First-principles data

## AgMgIn2Te4 (space group Fmm2)
r²SCAN+rVV10 results
reflectivity (450 nm): 27 %
reflectivity (550 nm): 26 %
reflectivity (633 nm): 25 %
reflectivity (650 nm): 25 %

## Mg₂Cu₆P₅ (space group No. 139)
DFT (r2SCAN) results
average atomic basin volume of magnesium from Bader analysis: 6.3 Å^3
average atomic basin volume of copper from Bader analysis: 12.5 Å^3
average atomic basin volume of phosphorus from Bader analysis: 19.6 Å^3

## ordered Rb₀.₅Li₀.₅MnBr₃ (space group No. 15)
r²SCAN+U+rVV10 results
abs(CQ) for Li: 0.042 MHz
position of the highest-frequency peak in the lithium NQR spectrum: 0.023 MHz
Vzz at the Mn nucleus: 2.22 ×10²¹ V/m²
Mn quadrupolar asymmetry parameter ηQ: 0.79
abs(CQ) for Mn: 17.7 MHz
position of the highest-frequency peak in the manganese NQR spectrum: 4.84 MHz

## C8H32Mg2N2O24 (space group P-1)
r²SCAN+rVV10 results
conduction-band density-of-states effective mass: 15 mₑ
effective DOS Nc (T = 300 K): 1.5e+21 per cm³
splitting between the lowest and second-lowest conduction bands: 0.68 eV
mh*: 21 mₑ
density of states effective mass of holes: 9.9 mₑ
NV (300 K): 7.8e+20 per cm³

## Mg4Ag2Al (space group R-3m)
DFT (r2SCAN) results
absorption cross section per unit volume of a small sphere in water from 400 to 700 nm: 10 μm²/μm³
absorption cross section per unit volume of a small sphere in water from 700 to 1350 nm: 3.9 μm²/μm³

## Zr₂RuPdBi₂ (space group No. 122)
DFT (r2SCAN) results
valence-band separation Ev1 − Ev2: 0.00 eV

## Sr₄GeBr₄ (space group No. 12)
r²SCAN+rVV10 shifted to the HSE06 gap results
calculated blueshift of the absorption onset from the bandgap: 0.05 eV
threshold energy for direct absorption of 10 per micrometer: 2.05 eV
direct optical absorption coefficient α at λ = 589 nm: 13 per μm
ideal solar conversion efficiency of a 0.5 micron thick PV cell without phonon-assisted absorption: 28.1 %

## Gd₃Pt₂Si₄ (space group No. 12)
DFT (r2SCAN) results
magnitude of the Gd spin magnetic moment with spin-orbit coupling: 7.07 μ_B

## V₈CrMn₂ (space group No. 12)
DFT (r2SCAN) results
Vzz at the Cr nucleus: 0.23 ×10²¹ V/m²
Cr quadrupolar asymmetry parameter ηQ: 0.84
abs(CQ) for Cr: 0.829 MHz
position of the highest-frequency peak in the chromium NQR spectrum: 0.461 MHz
Vzz at the Mn nucleus: 2.10 ×10²¹ V/m²
Mn quadrupolar asymmetry parameter ηQ: 0.48

## Rb2Cu2CdCl6 (space group C2/m)
r²SCAN+rVV10 results
effective mass of electrons along the crystallographic b axis: 0.32 mₑ
conduction-band effective mass at 2° from the normal to the (001) plane: 0.42 mₑ
effective electron mass at 2° to the a direction: 0.56 mₑ

## Sr₄N₂IF (space group No. 166)
hybrid DFT (HSE06) results
calculated band-gap energy: 2.56 eV

## PdBr2 (space group C2/c)
r²SCAN + SOC results
SOC-induced valence-band spin splitting: 0.00 meV
valence-band spin-splitting constant: 0.00 eV Å
spin-splitting energy ΔE (CB): 0.00 meV
CB spin-splitting coefficient α: 0.00 eV Å

## CaPuO₄ (space group No. 166)
r²SCAN+U results
mean Bader effective charge QB of Ca: 1.63 e
mean Bader effective charge QB of Pu: 2.71 e
mean Bader effective charge QB of O: -1.08 e

## CmVO₄ (space group No. 141)
hybrid DFT (HSE06) results
calculated minimum direct band gap: 4.21 eV
calculated fundamental gap including spin–orbit effects: 3.49 eV

## Zr₂Ta (space group No. 12)
DFT (r2SCAN) results
formation energy: 0.10 eV per atom

## C20H20I2N8 (space group P-1)
r²SCAN+rVV10 shifted to the HSE06 gap results
threshold energy for direct absorption of 1 per micrometer: 3.58 eV
calculated blueshift of the absorption onset from the bandgap: 0.06 eV
threshold energy for direct absorption of 10 per micrometer: 4.23 eV
direct optical absorption coefficient α at λ = 589 nm: 0.00 per μm
ideal solar conversion efficiency of a 0.5 micron thick PV cell without phonon-assisted absorption: 0.9 %

## Ag₅PTe₆ (space group No. 12)
r²SCAN+rVV10 results
DOS at the Fermi level: 0.48 per eV per atom

## Ca₃AsBr₃ (space group No. 221)
r²SCAN+rVV10 shifted to the HSE06 gap results
long-wavelength refractive index: 2.13
high-frequency relative permittivity: 4.55
real part of the complex refractive index at 589 nm: 2.31
threshold energy for direct absorption of 1 per micrometer: 2.50 eV
calculated blueshift of the absorption onset from the bandgap: 0.00 eV
threshold energy for direct absorption of 10 per micrometer: 2.93 eV

## CsMoCl6 (space group R3m)
r²SCAN+U+rVV10 results
m(Mo): 0.77 μ_B

## K₄Pa₃NbO₁₂ (space group No. 229)
DFT (r2SCAN) results
mean Bader effective charge QB of K: 0.85 e
mean Bader effective charge QB of Pa: 2.96 e
mean Bader effective charge QB of Nb: 2.88 e
mean Bader effective charge QB of O: -1.26 e

## C₂₄H₂₀N₄O₄ (space group No. 2)
r²SCAN+rVV10 results
occupation n_2p per N atom: 3.4
VBM-referenced center of mass of the occupied N 2p partial DOS: -6.23 eV

## TaCo₄B₂ (space group No. 65)
r²SCAN + SOC results
spin magnetization μ₀M: 0.93 T

## La₂CeP₃ (space group No. 164)
r²SCAN+rVV10 results
mean atomic volume: 26.9 Å³/atom

## PbBiF₇ (space group No. 4)
DFT (r2SCAN) results
effective mass of electrons: 1.00 mₑ